PBEsol+DMFT gives the point defect Vac_Ba⁰ (12-fold site) in Ba2V2O5 in P4/mmm, No. 123 (36-atom simulation cell) a long-time d-shell moment in the paramagnet (maximum over sites) of 1.172 μ_B and a maximum equal-time d-shell moment of 1.875 μ_B.
PBEsol+DMFT gives the (001) surface of Fe5Al6 in Immm (5.9 Å film) a long-time d-shell moment in the paramagnet (maximum over sites) of 2.010 μ_B and a maximum equal-time d-shell moment of 2.360 μ_B.
PBEsol+DMFT predicts that MnFeB8 in P2/m has a long-time d-shell moment in the paramagnet (maximum over sites) of 0.423 μ_B, a maximum equal-time d-shell moment of 1.782 μ_B and a quasiparticle mass renormalization of 1.613.
PBEsol+DMFT gives a (001) film of Ti2Co7 (about 12 Å thick, with Ni for the outermost Co) a long-time d-shell moment in the paramagnet (maximum over sites) of 0.501 μ_B, a maximum equal-time d-shell moment of 1.641 μ_B and a quasiparticle mass renormalization of 1.740.
PBEsol+DMFT gives CoPd2Ni4 in R3m, No. 160 a long-time d-shell moment in the paramagnet (maximum over sites) of 1.561 μ_B, a maximum equal-time d-shell moment of 1.879 μ_B and a quasiparticle mass renormalization of 3.037.
PBEsol+DMFT predicts that Fe2Co in P-3m1 has a long-time d-shell moment in the paramagnet (maximum over sites) of 1.926 μ_B and a maximum equal-time d-shell moment of 2.420 μ_B.
PBEsol+DMFT gives the point defect Ti_Ca in brownmillerite-type dicalcium aluminate (1 of 8 replaced) a long-time d-shell moment in the paramagnet (maximum over sites) of 1.926 μ_B and a maximum equal-time d-shell moment of 2.037 μ_B.
PBEsol+DMFT predicts that FeCo3Si2 in C2/m, No. 12 has a long-time d-shell moment in the paramagnet (maximum over sites) of 2.188 μ_B and a maximum equal-time d-shell moment of 2.482 μ_B.
PBEsol+DMFT gives Ti4Ag3Au3 in Cmmm, No. 65 a long-time d-shell moment in the paramagnet (maximum over sites) of 0.537 μ_B, a maximum equal-time d-shell moment of 1.741 μ_B and a quasiparticle mass renormalization of 1.478.
PBEsol+DMFT gives CoNiV4Se8 in P-1, No. 2 a long-time d-shell moment in the paramagnet (maximum over sites) of 0.699 μ_B, a maximum equal-time d-shell moment of 1.985 μ_B and a quasiparticle mass renormalization of 1.798.
PBEsol+DMFT gives the point defect Ni_Fe in MnFeCo2 in P4/mmm, No. 123 (with 12.5% nickel) a long-time d-shell moment in the paramagnet (maximum over sites) of 3.340 μ_B and a maximum equal-time d-shell moment of 3.547 μ_B.
PBEsol+DMFT predicts that the point defect As_Co in hcp cobalt in P6_3/mmc, No. 194 (1 of 36 replaced) has a long-time d-shell moment in the paramagnet (maximum over sites) of 0.739 μ_B and a maximum equal-time d-shell moment of 1.614 μ_B.
PBEsol+DMFT gives Cr substituting for Y in Y2C3N6 in P-1 (1 in 6) a long-time d-shell moment in the paramagnet (maximum over sites) of 3.018 μ_B and a maximum equal-time d-shell moment of 3.184 μ_B.
PBEsol+DMFT gives LuFe2Si2 in I4/mmm, No. 139 a long-time d-shell moment in the paramagnet (maximum over sites) of 0.329 μ_B and a maximum equal-time d-shell moment of 1.686 μ_B.
PBEsol+DMFT gives CaRh2Si2 in I4/mmm a long-time d-shell moment in the paramagnet (maximum over sites) of 0.031 μ_B, a maximum equal-time d-shell moment of 1.139 μ_B and a quasiparticle mass renormalization of 1.041.
PBEsol+DMFT predicts that the point defect F_N in MgTi4InN2 in P-6m2, No. 187 (1 of 8 replaced) has a long-time d-shell moment in the paramagnet (maximum over sites) of 0.199 μ_B and a maximum equal-time d-shell moment of 1.633 μ_B.
PBEsol+DMFT gives Ta2NbB6 in P-31m, No. 162 a long-time d-shell moment in the paramagnet (maximum over sites) of 0.073 μ_B and a maximum equal-time d-shell moment of 1.676 μ_B.
PBEsol+DMFT predicts that MnFe3Co2 in Cmmm, No. 65 has a long-time d-shell moment in the paramagnet (maximum over sites) of 3.146 μ_B and a maximum equal-time d-shell moment of 3.410 μ_B.
PBEsol+DMFT gives TiRhCoIn in I-4m2, No. 119 a long-time d-shell moment in the paramagnet (maximum over sites) of 0.663 μ_B and a maximum equal-time d-shell moment of 1.562 μ_B.
PBEsol+DMFT gives MnSn in P6/mmm, No. 191 a long-time d-shell moment in the paramagnet (maximum over sites) of 2.551 μ_B and a maximum equal-time d-shell moment of 2.985 μ_B.
PBEsol+DMFT gives Pd substituting for Sn in NiAs-type SnCu in P63/mmc (1 in 16) a long-time d-shell moment in the paramagnet (maximum over sites) of 0.011 μ_B and a maximum equal-time d-shell moment of 0.622 μ_B.
PBEsol+DMFT gives the (010) surface of ZrTiPt2Si2 in Pmc21 (7.4 Å film) a long-time d-shell moment in the paramagnet (maximum over sites) of 0.282 μ_B, a maximum equal-time d-shell moment of 1.646 μ_B and a quasiparticle mass renormalization of 1.133.
PBEsol+DMFT predicts that a (100)-oriented surface of YNbSi in I4/mmm, No. 139 (3.9 Å thick) has a long-time d-shell moment in the paramagnet (maximum over sites) of 0.328 μ_B, a maximum equal-time d-shell moment of 1.788 μ_B and a quasiparticle mass renormalization of 1.099.
PBEsol+DMFT predicts that ordered Li2RhAl0.5Ga0.5 in P-4m2, No. 115 has a long-time d-shell moment in the paramagnet (maximum over sites) of 0.032 μ_B, a maximum equal-time d-shell moment of 1.066 μ_B and a quasiparticle mass renormalization of 1.048.
PBEsol+DMFT gives a vanadium dopant on a molybdenum site in Mo2Ga2C in P6_3/mmc, No. 194 (with 25% vanadium) a long-time d-shell moment in the paramagnet (maximum over sites) of 0.228 μ_B and a maximum equal-time d-shell moment of 1.806 μ_B.
PBEsol+DMFT gives the point defect Cl_F in MgTl2MnF6 in Fm-3m, No. 225 (1 of 18 replaced) a long-time d-shell moment in the paramagnet (maximum over sites) of 4.922 μ_B and a maximum equal-time d-shell moment of 4.929 μ_B.
PBEsol+DMFT gives La2CoPtGe4 in Amm2, No. 38 a long-time d-shell moment in the paramagnet (maximum over sites) of 0.146 μ_B, a maximum equal-time d-shell moment of 1.389 μ_B and a quasiparticle mass renormalization of 1.114.
PBEsol+DMFT gives Zr6CoAs2 in P31m, No. 157 a long-time d-shell moment in the paramagnet (maximum over sites) of 0.112 μ_B and a maximum equal-time d-shell moment of 1.456 μ_B.
PBEsol+DMFT predicts that the point defect Nb_Ga in digallium pentatelluride in I4/m, No. 87 (with 12.5% niobium) has a long-time d-shell moment in the paramagnet (maximum over sites) of 1.769 μ_B and a maximum equal-time d-shell moment of 2.272 μ_B.
PBEsol+DMFT gives the point defect Co_Bi in tetragonal scheelite bismuth vanadate (1 of 4 replaced) a long-time d-shell moment in the paramagnet (maximum over sites) of 3.710 μ_B and a maximum equal-time d-shell moment of 3.749 μ_B.
PBEsol+DMFT gives the point defect Mn_V (site 1 of 2) in V2NbMoTe8 in Pmm2, No. 25 (1 of 4 replaced) a long-time d-shell moment in the paramagnet (maximum over sites) of 2.506 μ_B and a maximum equal-time d-shell moment of 2.988 μ_B.
PBEsol+DMFT predicts that Cr3NbTi2N6 in P3m1, No. 156 has a long-time d-shell moment in the paramagnet (maximum over sites) of 2.694 μ_B and a maximum equal-time d-shell moment of 2.961 μ_B.